Within PBEsol at r2SCAN's lattice, the Si(Ga)-v(Ga) associate in gallium monoarsenide (Cs geometry, charge q = -2) is found to have an average Si–As bond length (4 bonds of the defect Si, 64-site supercell, single k-point) of 2.406 Å.
The Si(Al)-Si(Al) associate in aluminium arsenide (Cs geometry, charge q = 0) was studied in HSE06 at r2SCAN's lattice (remark: the defect has a further local mode, which wasn't calculated), where its average Si–As bond length over 4 neighbors, defect's Si with the shorter nearest-As distance, 64-site supercell, single k-point equals 2.388 Å and its average distance of 3 As neighbors from the defect's Si having the longer nearest-As distance, 64-site supercell with one k-point equals 2.399 Å.